## CaLa₂InO (P4/mmm), neutral indium antisite on the lanthanum site, 30-atom host supercell
HSE06 results
mean density of states in a window of roughly ±0.4 eV centred on EF: 0.411 states/eV per atom

## Pd₈AuSn₆ (R3̄), neutral vacant tin site, 30-atom host supercell
PBEsol results
mean density of states in a window of roughly ±0.4 eV centred on EF: 0.433 states/eV per atom

## FrK2As (Fm-3m)
PBEsol results
ΔHf: -0.25 eV per atom

## Li₂Sr₂AsP (Pmc2₁)
r2SCAN results
B0: 43 GPa

## HfZrSn₂S₈ (P2/m)
r2SCAN+D3(BJ) results
average volume per atom: 22.9 Å^3/atom

## LaCuZnGa₂ (I4̄m2), neutral copper antisite on the gallium site, 25-atom cell, μi = μi(pure element)
PET-OMat-S (machine-learned potential) results
formation energy: 0.88 eV

## CuGa₅Te₈ (C2), neutral vacant gallium site (site 1 of 4), 42-atom cell, μi = μi(pure element)
PET-OMAD-S (machine-learned potential) results
formation energy: 1.84 eV

## Sc₅NO₅ (C2/m)
PBEsol results
θD from elastic constants: 769.2 K

## MgAuZn₂ (I4/mmm)
r2SCAN+SOC results
mean density of states in a window of roughly ±0.4 eV centred on EF: 0.217 states/eV per atom

## MgLaPdSi₂ (I4̄m2), (100) surface plane, film thickness 8.3 Å
r2SCAN results
⟨dNN⟩: 2.599 Å
slab thickness between the outermost nuclei: 6.782 Å
minimum nearest-neighbour distance: 2.343 Å

## AgAuHgO₄ (P1̄)
r2SCAN results
ΔE_mix vs. I41/a Ag₂HgO₄ and I41/a Au₂HgO₄: -5.122 meV/atom

## BaPd₂GeAs (I4/mmm), neutral vacant palladium site (5-fold site), 30-atom host supercell
r2SCAN results
average outward displacement of the defect's nearest neighbors: -0.169 Å
max. displacement of host atoms: 0.249 Å